According to r2SCAN+U, VOF (No. 4) has a hole mass (at 14° from the normal to the bc plane) of 3.7 m_e, a hole mass (at 14° from c) of 6.7 m_e and a hole mass (along b) of 7.2 m_e.

According to r2SCAN, Rb2PbBe2F8 (rubidium lead beryllium fluoride) (No. 166) has a hole mass (in the ab plane) of 4.2 m_e and a hole mass (along c) of 29 m_e.

According to r2SCAN, La5CuS8 (lanthanum copper sulfide) (No. 82) has a hole mass (in the ab plane) of 1.3 m_e.

According to r2SCAN, Ag3NbS4 (silver niobium sulfide) (No. 31) has a hole mass (along b) of 0.73 m_e, a hole mass (along a) of 1.1 m_e and a hole mass (along c) of 1.3 m_e.

At the r2SCAN+rVV10 level, CsCd2Cl5 (cesium cadmium chloride) (No. 63) shows a hole mass (along c) of 0.57 m_e, a hole mass (along b) of 7.1 m_e and a hole mass (along a) of 24 m_e.

At the r2SCAN level, Sc2S3 (scandium sulfide) (No. 62) shows a hole mass (along b) of 0.34 m_e, a hole mass (along c) of 1.4 m_e and a hole mass (along a) of 2.8 m_e.

At the r2SCAN level, Ca2H3I (No. 164) shows a hole mass (in the ab plane) of 0.21 m_e and a hole mass (along c) of 3.2 m_e.

At the r2SCAN level, Ba3Ge6O12N2 (P-3) shows a hole mass (in the ab plane) of 4.8 m_e and a hole mass (along c) of 2.5 m_e.

According to r2SCAN+U, MnGa2TeO8 (No. 65) has a hole mass (along a) of 1.3 m_e, a hole mass (along b) of 2.1 m_e and a hole mass (along c) of 2.4 m_e.

At the r2SCAN level, K3Na2InO4 (potassium sodium indium oxide) (No. 14) shows a hole mass (at 11° from [10−1]) of 11 m_e, a hole mass (along b) of 18 m_e and a hole mass (at 23° from [101]) of 44 m_e.

At the r2SCAN level, LiSr2ScB4O10 (No. 14) shows a hole mass (along b) of 4.0 m_e.

At the r2SCAN level, MgScAlO4 (magnesium scandium aluminum oxide) (No. 160) shows a hole mass (in the ab plane) of 3.1 m_e and a hole mass (along c) of 2.2 m_e.

According to r2SCAN+rVV10, In5Cl4F3 (No. 12) has a hole mass (at 12° from the normal to the bc plane) of 0.64 m_e, a hole mass (at 12° from c) of 1.1 m_e and a hole mass (along b) of 1.6 m_e.

According to r2SCAN+U, VOF2 (No. 9) has a hole mass (along a) of 4.3 m_e and a hole mass (along b) of 12 m_e.

According to r2SCAN+U+rVV10, FeZrI6 (P-31m) has a hole mass (in the ab plane) of 1.2 m_e and a hole mass (along c) of 1.5 m_e.

According to r2SCAN, Na2Cu2Si4O11 (No. 2) has a hole mass (along b) of 1.7 m_e and a hole mass (at 9° from the normal to the bc plane) of 29 m_e.

According to r2SCAN, Rb2WF8 (rubidium tungsten fluoride) (No. 44) has a hole mass (along c) of 27 m_e and a hole mass (along b) of 46 m_e.

At the r2SCAN+rVV10 level, C10H22Cl2CuN2O8S2 (P-1) shows a hole mass (at 4° from a) of 4.8 m_e, a hole mass (at 11° from [111]) of 6.0 m_e and a hole mass (at 19° from [01−1]) of 32 m_e.

According to r2SCAN+U, SrFeO3 (C2/m) has a hole mass (at 3° from the normal to the bc plane) of 3.8 m_e, a hole mass (along b) of 4.0 m_e and a hole mass (at 3° from c) of 13 m_e.

At the r2SCAN level, ordered Ge0.4375Si0.5625 (No. 6) shows a hole mass (along b) of 0.16 m_e, a hole mass (along a) of 0.29 m_e and a hole mass (along c) of 0.68 m_e.

According to r2SCAN+rVV10, C6H9Cl3O3 (P21) has a hole mass (along b) of 9.9 m_e and a hole mass (at 11° from a) of 39 m_e.

According to r2SCAN+U, Mg3Mn2Si4O14 (No. 15) has a hole mass (at 13° from [10−1]) of 16 m_e, a hole mass (at 21° from [101]) of 27 m_e and a hole mass (along b) of 49 m_e.

At the r2SCAN+rVV10 level, Tl6HgBr8 (thallium mercury bromide) (No. 148) shows a hole mass (in the ab plane) of 1.4 m_e and a hole mass (along c) of 1.3 m_e.

At the r2SCAN level, Cd(HF2)2 (No. 70) shows a hole mass (along b) of 4.2 m_e, a hole mass (along a) of 10 m_e and a hole mass (along c) of 18 m_e.